r2SCAN with HSE06's edges run on Ni₅ZnGa₂ (space group Cmmm) finished: n-type Schottky barrier height on GaN(10−10) (r2SCAN with HSE06 band edges) = 1.34 eV, Schottky barrier height for holes φBp at the GaN(10−10) contact, calculated with r2SCAN and HSE06 band-edge positions = 1.86 eV